Simulation summary

(0 0 1)-oriented orthorhombic indium telluride In3Te surface (Pnma), 12.9 Å film by DFT (LDA) (remark: doubtful: it includes the strain energy of another functional's geometry) -> E_surf 0.37 J m-2